First-principles data

We ran rVV10 on a free-standing 2D crystal of rhombohedral Bi2S2Te [R-3m] (1 layer) and found that its formation energy is -0.27 eV per atom.

When a neutral selenium vacancy defect (Va_Se) (next to 2 Mo and 1 V) in orthorhombic WMo2VSe8 [Pmm2] (24-atom cell, from the pure elements) is calculated with MS-PBEl (remark: doubtful: it includes the strain energy of another functional's geometry), the formation energy E_f is 2.48 eV.

We ran BLYP on the (110) facet of monoclinic Ba4TeI4 [C2/m] (9.2 Å film) and found that its E_vac − E_CBM is 1.28 eV.

When a neutral boron antisite on the manganese site (BMn) in rhombohedral SrB2MnO6 [R-3] (40-atom cell) is calculated with r2SCAN meta-GGA, the net magnetic moment of the simulation cell (spin only) is 8 μB and the maximum local spin moment is 2.609 μB.

When the (311) facet of alpha-Cr (3.8 Å film) is calculated with GGA-PBEsol (remark: doubtful), the net spin moment is 0.45 Bohr magnetons per atom.

We ran r2SCAN+D3(BJ)-ATM on rhombohedral NaBiF6 [R-3] and found that its theoretical largest eigenvalue gap in the neighborhood of the Fermi level is 5.374 eV and its theoretical ε(lowest unoccupied) − ε(highest occupied) is 3.921 eV.

We ran HSE06 hybrid DFT on tetragonal GaNbO4 [I4_1md] and found that its lattice parameter along the a axis is 6.557 Å and its c is 6.031 Å.

When a manganese-for-iron substitution (MnFe) in tetragonal Fe2AlSi [P4/mmm] (1 in 16) is calculated with SOGGA (remark: doubtful: it includes the strain energy of another functional's geometry), the energy of substitution is 0.37 eV.